{"compound": "low-density a-InGaZnO4 (ρ = 5.53 g/cm³)", "system": "O atom (neighbours In at 2.06 Å (which has 6 O), In at 2.14 Å (5 O), In at 2.16 Å (6 O), In at 2.42 Å (6 O)), pristine structure from quench run 4, 1 eV line broadening, absolute energy scale set by the measured peak of ZnO", "method": "r²SCAN with a full core hole", "remark": "such values missed their lab check; a learned potential made the glass", "O K-edge onset energy (σ = 0.25 Mb) [eV]": 531.47, "O K-edge XAS intensity-weighted average energy (IWAE, 528–548 eV) [eV]": 538.49, "position of the 1st of 4 absorption peaks at the O K edge [eV]": 533.0, "hν at the 2nd of 4 O K-edge absorption maxima [eV]": 537.2, "energy of the 3rd of 4 peaks in the O K-edge XAS spectrum [eV]": 539.8, "energy position of peak 4 of 4 in the O K-edge X-ray absorption near-edge structure [eV]": 542.1}
{"compound": "amorphous Ga2O3", "system": "O atom (of a hydroxyl; neighbours Ga at 2.01 Å (which has 5 O), Ga at 2.07 Å (5 O); H at 0.974 Å; 0.97 Å from the defect) at interstitial H (charge +1; as a hydroxyl; nearest metals Ga at 2.5 Å, Ga at 2.6 Å, Ga at 2.6 Å, Ga at 3.2 Å and Ga at 3.3 Å), 1 eV broadening, energy scale calibrated to ZnO's measured peak", "method": "LAK with a full core hole on r²SCAN geometries", "remark": "such values missed their lab check; a learned potential made the glass", "O K-edge onset energy (σ = 0.25 Mb) [eV]": 533.77, "O K-edge XAS intensity-weighted average energy (IWAE, 528–548 eV) [eV]": 539.23, "position of the 1st of 3 absorption peaks at the O K edge [eV]": 535.8, "hν at the 2nd of 3 O K-edge absorption maxima [eV]": 540.5, "energy of the 3rd of 3 peaks in the O K-edge XAS spectrum [eV]": 544.4}
{"compound": "amorphous In-Zn oxide (In:Zn = 1:3)", "system": "O atom (of a hydroxyl; neighbours Zn at 2.03 Å (which has 4 O), Zn at 2.04 Å (4 O), Zn at 2.09 Å (4 O); H at 1.003 Å; 1.0 Å from the defect) at interstitial H (charge +1; as a hydroxyl; nearest metals Zn at 2.3 Å, Zn at 2.4 Å, Zn at 2.4 Å, Zn at 2.6 Å and Zn at 2.6 Å), 1 eV broadening, energy scale calibrated to ZnO's measured peak", "method": "LAK with a full core hole on r²SCAN geometries", "remark": "such values missed their lab check; a learned potential made the glass", "O K-edge onset energy (σ = 0.25 Mb) [eV]": 533.75, "O K-edge XAS intensity-weighted average energy (IWAE, 528–548 eV) [eV]": 539.51, "X-ray energy at which the O K-edge absorption has its only peak [eV]": 539.1}
{"compound": "amorphous In-Ga-Zn-O (In:Ga:Zn = 5:1:6)", "system": "O atom (neighbours In at 2.09 Å (which has 5 O), In at 2.19 Å (6 O), In at 2.37 Å (6 O), In at 2.45 Å (6 O)), pristine structure from quench run 3, 1 eV line broadening, absolute energy scale set by the measured peak of ZnO", "method": "r²SCAN with half a core hole", "remark": "such values missed their lab check; a learned potential made the glass", "O K-edge onset energy (σ = 0.25 Mb) [eV]": 530.89, "O K-edge XAS intensity-weighted average energy (IWAE, 528–548 eV) [eV]": 537.86, "position of the 1st of 4 absorption peaks at the O K edge [eV]": 532.4, "hν at the 2nd of 4 O K-edge absorption maxima [eV]": 535.5, "energy of the 3rd of 4 peaks in the O K-edge XAS spectrum [eV]": 537.7, "energy position of peak 4 of 4 in the O K-edge X-ray absorption near-edge structure [eV]": 539.4}
{"compound": "amorphous In-Ga-Zn-O (In:Ga:Zn = 3:1:1)", "system": "O atom (neighbours In at 2.12 Å (which has 6 O), In at 2.14 Å (6 O), In at 2.18 Å (5 O), In at 2.28 Å (4 O); 3.66 Å from the defect) at an O vacancy (charge 0; the missing O was bonded to 3 In; nearest metals In at 1.7 Å, In at 2.0 Å, In at 2.6 Å, Zn at 3.3 Å and In at 3.6 Å), broadened by 1 eV, energy scale aligned to the experimental peak of ZnO", "method": "LAK with a full core hole on r²SCAN geometries", "remark": "such values missed their lab check; a learned potential made the glass", "O K-edge onset energy (σ = 0.25 Mb) [eV]": 531.53, "O K-edge XAS intensity-weighted average energy (IWAE, 528–548 eV) [eV]": 538.47, "position of the 1st of 3 absorption peaks at the O K edge [eV]": 533.1, "hν at the 2nd of 3 O K-edge absorption maxima [eV]": 539.7, "energy of the 3rd of 3 peaks in the O K-edge XAS spectrum [eV]": 545.4}
{"compound": "amorphous In-Ga-Zn-O (In:Ga:Zn = 1:2:1)", "system": "O atom (neighbours Ga at 1.93 Å (which has 4 O), Ga at 2.09 Å (6 O), In at 2.14 Å (6 O), In at 2.33 Å (6 O)), pristine structure from quench run 3, 1 eV line broadening, absolute energy scale set by the measured peak of ZnO", "method": "LAK with a full core hole on r²SCAN geometries", "remark": "such values missed their lab check; a learned potential made the glass", "O K-edge onset energy (σ = 0.25 Mb) [eV]": 532.22, "O K-edge XAS intensity-weighted average energy (IWAE, 528–548 eV) [eV]": 538.47, "position of the 1st of 2 absorption peaks at the O K edge [eV]": 534.3, "hν at the 2nd of 2 O K-edge absorption maxima [eV]": 539.8}